Calculated properties

| Formula | Space group | Case | Theory | Remark | Result | experiment |
|---|---|---|---|---|---|---|
| NiAs-type MgSe | P63/mmc | - | HSE12 | - | calculated minimum direct band gap 3.724 eV | MgSe (zinc blende, F-43m): band gap = 4.05 eV (300 K) |
| tetragonal C2SiTi | P-4m2 | at 15 gigapascals | PET-OMat-S (machine-learned potential) | - | mean atomic volume 11 Å³ per atom | - |
| La2Pd3Ge | R-3m | - | vdW-DF-cx | - | average DOS within approximately ±0.2 eV of the Fermi level 0.694 states/eV per atom | - |
| Li2SnO3 | Cmmm | +2.4% uniaxial strain along [100], other dimensions held | DFT-PBEsol | without LO-TO splitting | highest phonon wavenumber at q = 0 (without LO–TO splitting) 601 cm⁻¹ | - |
| cubic ScCu4Cd intermetallic | F-43m | -2.4% (110) biaxial strain | optPBE-vdW | - | calculated bandgap energy 0.0 eV | - |
| tetragonal LaTiSi (lanthanum titanium silicide) | P4/nmm | - | optB86b-vdW | - | mean atomic volume 22 Å³ per atom | - |
| tetragonal Zr2GaSb3 (zirconium gallium antimonide) | P-4m2 | - | HISS | - | lowest optical phonon frequency at Γ (imaginary shown as negative) 87.73 cm⁻¹ | - |
| monoclinic Nb5Ge (niobium germanide) | P2/m | - | WC | - | calculated bandgap energy 0.0 eV | - |
| tetragonal AlHfTaO6 (aluminum hafnium tantalum oxide) | P4_2nm | with the lattice vectors of ScHfTaO6 | r2SCAN+D3(BJ)-ATM | - | lowest optical phonon frequency at Γ (imaginary shown as negative) 40.76 cm⁻¹; average high-frequency dielectric constant 4.398; polarization-averaged long-wavelength refractive index 2.097; extraordinary minus ordinary refractive index 0.131 | - |
| BaRhGa3 | I4mm | - | PBEsol+DMFT | - | largest screened d-shell local moment in the paramagnetic phase 0.047 μ_B; maximum instantaneous local moment of a d shell 1.125 μ_B; quasiparticle mass renormalisation 1.034 | - |
| YScAl2N4 | C2/m | +2.4% biaxial strain in the (010) plane, other dimensions held | DFT-HSE06 | - | calculated minimum direct band gap 2.620 eV | - |
| monoclinic SSe3Sr6Te2 | C2/m | - | vdW-DF-C09 | doubtful: it includes the strain energy of another functional's geometry | formation energy per atom -2.2 eV per atom | - |
| Sc2HfRu2 | P-3m1 | - | DFT-HSE06 | - | lowest optical phonon frequency at Γ (imaginary shown as negative) 115.8 cm⁻¹ | - |
| trigonal ordered Hf0.5Ti0.5SnC2 | P3m1 | - | r2SCAN+D3(BJ) | - | directionally averaged hole effective mass (harmonic mean) 0.495 mₑ | - |
| BaSnS2 | Pm | - | HSEsol | - | calculated bandgap energy 1.2 eV | BaSnS2 (monoclinic, P21/c): band gap = 2.4 eV |
| solid hydrogen peroxide (HO) | - | +1.6% (110) biaxial strain | DFT (LDA) | doubtful: the cell may not be fully relaxed; without LO-TO splitting | highest phonon wavenumber at q = 0 (without LO–TO splitting) 2560 cm⁻¹ | - |